Calculated properties

We ran optB88-vdW//rev-vdW-DF2 on the reaction SiHCl3* → SiCl3* + H* on Si-terminated PtSi(011) (axes b < a < c) precovered with 3.8 CH3 per nm² (supercell area of 1.58 nm²) (remark: the same calculation in rev-vdW-DF2 missed its lab check on clean surfaces' barriers) and found that its reaction barrier measured from the adsorbed reactant is 0.24 eV, its saddle-point energy with respect to the gaseous reactant is -0.37 eV and its transition-state energy relative to that on the clean surface, both referenced to the gas phase is -0.26 eV.